the reaction Ru(CH3C(O)CHC(CH2)O)(acac)2* → Ru(acac)2* + CH3C(O)CHC(CH2)O* on Ru(10-15), acac: acetylacetonate by RPBE//rev-vdW-DF2 → E_a from the adsorbed reactant 0.36 eV
reaction Mo(Cp)* → Mo* + (Cp)* on Si-terminated hexagonal MoSi2(10-11) by rev-vdW-DF2 (remark: this method missed its lab check; only an estimate, as no saddle converged) → E_a from the adsorbed reactant 2.53 eV
elementary step SiIN(CH3)2* + * → N(CH3)2* + SiI* on Si-terminated TiSi2(111) in the C54 phase by r²SCAN+rVV10//rev-vdW-DF2 (remark: the same calculation in rev-vdW-DF2 missed its lab check) → E_a from the adsorbed reactant 0.59 eV
surface reaction CCHCHCC(C)O_ads → CCHCHC_ads + CCO_ads over Ir(111) by RPBE//rev-vdW-DF2 → E_a from the adsorbed reactant 0.82 eV